Calculated properties

With rev-vdW-DF2, we obtain for a 2-atom Re cluster on bare Ge(100), with buckled dimers (p(2×2)) (lowest form found, including any reaction with the surface) (remark: the same calculation in r2SCAN+rVV10 missed its lab check; an atom lies within the surface; the lowest form lies wholly beneath the top layer; it reacts with the surface, and a lower structure may well be missing) an Eb = [n E_adatom/slab − E_cluster/slab − (n − 1) E_slab]/n of -0.11 eV, a ΔE per atom relative to bulk metal of 1.56 eV and an average binding energy per atom of the supported cluster, free-atom reference (positive = bound) of 6.52 eV. Calculations on Al_5 on bare Si(100)-p(2×2) with tilted (buckled) dimers (lowest-energy isomer identified, without surface reaction) with rev-vdW-DF2 (remark: the same calculation in r2SCAN+rVV10 missed its lab check; the flat form isn't level) yield an Eb = [n E_adatom/slab − E_cluster/slab − (n − 1) E_slab]/n of 0.52 eV and a detachment energy of one atom to an isolated adatom of 0.72 eV. With rev-vdW-DF2, we obtain for Nb_5 cluster on 1L-MoSe2 (lowest-energy isomer identified, without surface reaction) (remark: the same calculation in r2SCAN+rVV10 missed its lab check) an Eb = [n E_adatom/slab − E_cluster/slab − (n − 1) E_slab]/n of 2.46 eV, a detachment energy of one atom to an isolated adatom of 3.62 eV and a ΔE per atom relative to bulk metal of 2.44 eV. Calculations on a 5-atom Ir cluster on fluorinated α-Al2O3(0001), with 15.3 bridging F per nm² (lowest form found, unreacted with the surface) with rev-vdW-DF2 (remark: the same calculation in r2SCAN+rVV10 missed its lab check; the flat form isn't level) yield an Eb = [n E_adatom/slab − E_cluster/slab − (n − 1) E_slab]/n of 3.84 eV, a detachment energy of one atom to an isolated adatom of 4.75 eV, a ΔE per atom relative to bulk metal of 3.70 eV, an average binding energy per atom of the supported cluster, free-atom reference (positive = bound) of 4.01 eV and an energy required to break up into separate 3- and 2-atom clusters on the surface of 5.43 eV. With r2SCAN+rVV10, we obtain for Co4 cluster adsorbed on clean RuO2(110) (lowest-energy isomer identified, without surface reaction) (remark: this method missed its lab check; the slab's magnetism may be an artefact) an Eb = [n E_adatom/slab − E_cluster/slab − (n − 1) E_slab]/n of 0.39 eV. With DFT-PBEsol, we obtain for Mo6 cluster adsorbed on clean IrO2(110) (lowest-energy isomer identified, without surface reaction) (remark: the same calculation in r2SCAN+rVV10 missed its lab check; may include a change of the surface itself; a larger cell may hold a lower, longer shape; rests on an intact structure that is metastable against reacting with the surface; the thin slab distorts) an Eb = [n E_adatom/slab − E_cluster/slab − (n − 1) E_slab]/n of 0.54 eV and a detachment energy of one atom to an isolated adatom of 0.31 eV. Calculations on a supported Mg_6 cluster on NH2- and NH-covered β-Si3N4(10-10) (4.5 and 4.5 per nm², respectively) (lowest-energy isomer identified, without surface reaction) with HSE06+D3(BJ)//r2SCAN+rVV10 (remark: the same calculation in r2SCAN+rVV10 missed its lab check) yield an Eb = [n E_adatom/slab − E_cluster/slab − (n − 1) E_slab]/n of 0.37 eV, an average binding energy per atom of the supported cluster, free-atom reference (positive = bound) of 0.88 eV and an energy required to break up into separate 4- and 2-atom clusters on the surface of 0.60 eV. With RPBE, we obtain for the clean Ta-terminated θ-TaN(0001) surface with an adsorbed Re_2 cluster (lowest-energy isomer identified, without surface reaction) (remark: the same calculation in r2SCAN+rVV10 missed its lab check) an Eb = [n E_adatom/slab − E_cluster/slab − (n − 1) E_slab]/n of -0.09 eV, a detachment energy of one atom to an isolated adatom of -0.19 eV, a ΔE per atom relative to bulk metal of 0.89 eV and an average binding energy per atom of the supported cluster, free-atom reference (positive = bound) of 6.15 eV. With rev-vdW-DF2, we obtain for a 2-atom Pt cluster on monolayer 1T-PtSe2 (lowest form found, unreacted with the surface) (remark: the same calculation in r2SCAN+rVV10 missed its lab check; rests on an intact structure that is metastable against reacting with the surface) an Eb = [n E_adatom/slab − E_cluster/slab − (n − 1) E_slab]/n of 0.30 eV, a detachment energy of one atom to an isolated adatom of 0.60 eV and a ΔE per atom relative to bulk metal of 2.39 eV. Calculations on 2-atom Mg nucleus on a Pt(111) substrate (lowest-energy isomer identified, without surface reaction) with DFT-PBEsol (remark: the same calculation in r2SCAN+rVV10 missed its lab check) yield an Eb = [n E_adatom/slab − E_cluster/slab − (n − 1) E_slab]/n of -0.13 eV, a detachment energy of one atom to an isolated adatom of -0.26 eV, a ΔE per atom relative to bulk metal of -1.41 eV and an average binding energy per atom of the supported cluster, free-atom reference (positive = bound) of 3.13 eV. Calculations on a 3-atom Mn cluster on Ta(110) (lowest form found, unreacted with the surface) with r2SCAN+rVV10 (remark: this method missed its lab check) yield an Eb = [n E_adatom/slab − E_cluster/slab − (n − 1) E_slab]/n of 0.07 eV, a detachment energy of one atom to an isolated adatom of 0.16 eV and an average binding energy per atom of the supported cluster, free-atom reference (positive = bound) of 3.51 eV. With r2SCAN+rVV10, we obtain for a supported Re_3 cluster on bare WC(0001), W-terminated (lowest-energy isomer identified, without surface reaction) (remark: this method missed its lab check) an Eb = [n E_adatom/slab − E_cluster/slab − (n − 1) E_slab]/n of 0.21 eV, a detachment energy of one atom to an isolated adatom of 0.68 eV, a ΔE per atom relative to bulk metal of 1.48 eV and an average binding energy per atom of the supported cluster, free-atom reference (positive = bound) of 6.48 eV.